Computed values

Crystal; Case; Functional; Remark; Molybdenum 3d5/2 electron binding energy below the Fermi level after calibration against a single experimental peak [eV]; Mo 3d5/2 BE shift from the substrate signal [eV]
adsorbate-free Mo(110); "surface Mo atom (bonded to 10 Mo, and to 2 Cl and W of the adsorbate; 0.3 Å above the adsorbate-free surface's top heavy atom; one of 2 alike) beside reacted WCl5 (split into ClW (on Mo) and 4 × Cl (on Mo)), at a coverage of 0.89/nm²"; RPBE ΔSCF on r2SCAN+rVV10 geometries; "its lab check passed, but had no case like this; other products may be lower"; 227.87; -0.02